Simulation summary

r2SCAN run on chalcopyrite GaSb₀.₅As₀.₅ finished: r2SCAN gap without the coupling = 0.70 eV; vs experiment: GaSb0.5As0.5 (alloy, F-43m): band gap 0.81 eV
r2SCAN run on C₃H₁₂N₁₂O₂ (space group P1̄) finished: r2SCAN gap without the coupling = 3.43 eV
r2SCAN run on InSbS (space group C2/m) finished: r2SCAN gap without the coupling = 1.16 eV
r2SCAN run on NaCoS2 (space group P-3m1) finished: r2SCAN gap without the coupling = 1.24 eV
r2SCAN run on CaAlIO6 (space group P-31c) finished: r2SCAN gap without the coupling = 3.85 eV
r2SCAN run on SrBi2F8 (space group C2/m) finished: r2SCAN gap without the coupling = 4.96 eV
r2SCAN run on Cs5LiAs2 (space group P63/mmc) finished: r2SCAN gap without the coupling = 0.44 eV
r2SCAN run on Sr3Ga2S6 (space group C2/c) finished: r2SCAN gap without the coupling = 3.33 eV
r2SCAN run on Tl3VS4 (space group I-43m) finished: r2SCAN gap without the coupling = 2.12 eV; vs experiment: band gap 1.76 eV (cubic, photoconductivity)
r2SCAN run on FrYSe₂O₈ (space group P3̄) finished: r2SCAN gap without the coupling = 4.95 eV
r2SCAN run on Sc₂CeRb₂S₆ (space group C2/m) finished: r2SCAN gap without the coupling = 1.40 eV
r2SCAN run on RbPCl6 (space group C2/c) finished: r2SCAN gap without the coupling = 2.35 eV